Compound & Symmetry & System & Functional & Remark & Result \\
\hline
Cs2K2Ta3BiO12 & Fmmm & - & HSE06 & - & calculated E_gap 1.38 eV \\
ScMg₇ & #225 & V_Sc (q = 0) center, periodic cell with 64 atoms & r²SCAN-L & - & density of states N(E) averaged over approximately EF ± 0.4 eV 0.692 states/eV per atom \\
La₂CaSi₂ & #127 & Zn_Si center, 1 of 12 replaced & PBEsol & - & density of states N(E) averaged over approximately EF ± 0.4 eV 0.669 states/eV per atom \\
InMgLiO₃ & #44 & (010) face, slab thickness = 8.6 Å & r2SCAN & - & calculated E_gap 2.84 eV \\
PtZr₂HfSe₈ & #10 & As_Se center (next to 2 Pt and 1 Zr), 1 of 16 replaced & HSE06+D3(BJ) & doubtful: a hybrid seldom loses a moment, so this one has probably kept a false state from its start & calculated widest gap in the density of states around EF 0.676 eV; calculated occupied-unoccupied gap 0.000 eV; cell spin magnetic moment 0.000 μ_B; maximum atom-resolved spin moment 0.001 μ_B \\
Bi₂SrO₄ & #166 & Ge_Bi center, 1 of 8 replaced & r²SCAN+rVV10 & - & substitutional energy -1.31 eV \\
NiCoTaSi₃ & #160 & Al_Si center (next to 3 Co and 1 Ni), 1 of 12 replaced & HSE06 & - & density of states N(E) averaged over approximately EF ± 0.4 eV 0.127 states/eV per atom \\
ZrMo4 & - & (100) film, about 7 Å thick ({210} on the underlying cubic axes), with Nb for the outermost Mo & r2SCAN & - & electron work function 4.17 eV \\